Simulation summary

Calculations on CdS2Se2Zn3 (Amm2, No. 38) with r2SCAN meta-GGA yield a CBM effective mass of 0.15 m_e. Calculations on Ba3Mg2Cu2As4 (P-3m1) with r2SCAN meta-GGA (remark: without LO-TO splitting) yield a highest-frequency Γ mode without LO–TO splitting of 290 1/cm. With r2SCAN meta-GGA, we obtain for B2NPt2Sr (I4/mmm, No. 139) (at 5 GPa) (remark: without LO-TO splitting) a highest-frequency Γ mode without LO–TO splitting of 1287 1/cm. Calculations on Cu2S (Cmcm) with DFT (PBEsol) yield a mass density of 5.661 g/cm³, a mean NN distance of 2.190 angstrom, a cell parameter a of 3.878 angstrom, a unit-cell edge length b of 6.892 angstrom and an average Cu-site bond length (first coordination sphere) of 2.225 angstrom. Experimentally, Cu2S (orthorhombic) has a density of 5.6 g/cm³ (298 K).